r2SCAN+U predicts that AlCo3Cu4O8 (space group R-3m, No. 166) has a shear modulus of 77 GPa and a Young's modulus of 204 GPa. r2SCAN+rVV10 gives Mg2GeP2Se (space group I-4m2, No. 119) a shear modulus of 25 GPa and a Young's modulus of 66 GPa. r2SCAN+rVV10 predicts that Y2LaSr2Se4I2 (space group P-3m1, No. 164) has a shear modulus of 17 GPa and a Young's modulus of 44 GPa. r2SCAN predicts that BaCa8Pd (space group P-31m) has a shear modulus of 9 GPa and a Young's modulus of 24 GPa. r2SCAN gives LuAlTeO6 (space group P312) a shear modulus of 95 GPa and a Young's modulus of 241 GPa. r2SCAN predicts that ScYCa4N4 (space group P-3m1, No. 164) has a shear modulus of 24 GPa and a Young's modulus of 62 GPa. r2SCAN+rVV10 predicts that Th3Sn2S3 (space group I4/mmm) has a shear modulus of 53 GPa and a Young's modulus of 135 GPa. r2SCAN gives W3NaO8 (space group Pmma, No. 51) a shear modulus of 109 GPa and a Young's modulus of 284 GPa.